We ran r²SCAN+rVV10 on the tetragonal Cu2CdGeTe4 (110)/monoclinic arsenic trisulfide (010) interface and found that its work of separation is 0.38 J/m2, its shortest interatomic distance across the interface is 2.23 Å and its interface dipole potential step ΔV is 0.36 eV. We ran r²SCAN+rVV10 on Fm-3m K2Pt(111) on P4/nmm SnO(001) and found that its work of separation is 0.21 J/m2, its shortest interatomic distance across the interface is 3.62 Å and its interface dipole potential step ΔV is -1.00 eV. We ran r²SCAN+rVV10 on the orthorhombic Cu3Al (021)/cubic neodymium monoselenide (100) interface and found that its work of separation is 1.94 J/m2, its shortest interatomic distance across the interface is 2.71 Å and its contact potential difference is 2.24 eV. We ran r²SCAN+rVV10 on copper (001) on top of Si-terminated ruthenium monosilicide (111) and found that its work of separation is 2.95 J/m2, its work of adhesion Wad (at most 2γ_metal) is 2.95 J/m2, its equilibrium contact angle is 63 ° and its interfacial separation is 1.65 Å. When the hexagonal Ti3Se4 (10-10)/cubic cadmium selenide (110) interface is calculated with r²SCAN+rVV10 (remark: this method failed a lab check: work of separation), the work of separation is 0.82 J/m2. When R-3c Zr3O(10-11) on Cmcm HfGe2(021) is calculated with r²SCAN+rVV10, the work of separation is 3.05 J/m2, the shortest interatomic distance across the interface is 2.63 Å and the contact potential difference is -1.55 eV. When I4/mcm Mo5Si3(100) on P42/mnm MgTa2O6(100) is calculated with r²SCAN+rVV10 (remark: this method failed a lab check: work of separation), the work of separation is 1.53 J/m2. We ran r²SCAN+rVV10 on Pt(111) on CeO2(110) (fluorite structure) (remark: this method failed a lab check: a work of adhesion's change between two substrates) and found that its work of separation is 1.27 J/m2, its work of adhesion Wad (at most 2γ_metal) is 1.27 J/m2 and its equilibrium contact angle is 113 °. When the cubic YPd3 (110)/tetragonal AlInAs2 (100) [zincblende (110)] interface is calculated with r²SCAN+rVV10 (remark: this method failed a lab check: work of separation), the work of separation is 2.37 J/m2. We ran r²SCAN+rVV10 on the tetragonal niobium phosphide (101)/tetragonal Cu2CdGeTe4 (001) interface (remark: this method failed a lab check: work of separation) and found that its work of separation is 1.67 J/m2. We ran r²SCAN+rVV10 on the hexagonal zirconium monotelluride (10-11)/cubic Pd3Sn (111) interface and found that its work of separation is 2.55 J/m2, its shortest interatomic distance across the interface is 2.71 Å and its contact potential difference is -1.48 eV. When the tetragonal NbGa3 (001)/cubic SrHg (110) interface is calculated with r²SCAN+rVV10, the work of separation is 1.80 J/m2, the shortest interatomic distance across the interface is 2.71 Å and the contact potential difference is 1.76 eV.